Simulation summary

CaAg2SiSe3S in P1 / r2SCAN / average volume per atom 24 Å³ per atom